ωB97X-D3(BJ) run on gaseous RhH(SiHCl2)(EtCp)(CO) finished: magnitude of the dipole moment = 4.27 D
ωB97X-D3(BJ) run on gaseous Mo(NH2)3Cl2 finished: magnitude of the dipole moment = 1.86 D
ωB97X-D3(BJ) run on gaseous CuH(hfac)(OH), hfac: hexafluoroacetylacetonate (remark: a species has a lower, rearranged form) finished: magnitude of the dipole moment = 1.94 D
ωB97X-D3(BJ) run on gaseous W(NH2)2F4 finished: magnitude of the dipole moment = 5.47 D